Simulation summary

compound & symmetry & system & theory & smallest bond length r(H–Al) at the defect centre (80-site cell, one-point Brillouin-zone sampling) [angstrom] & smallest bond length r(F–Al) at the defect centre (80-site cell, one-point Brillouin-zone sampling) [angstrom] & total spin magnetic moment [μ_B] \\
\hline
alpha-Al2O3 & R-3c & F on O's site next to interstitial H, charge -2, C1 symmetry & r²SCAN & 1.541 & 1.705 & 0 \\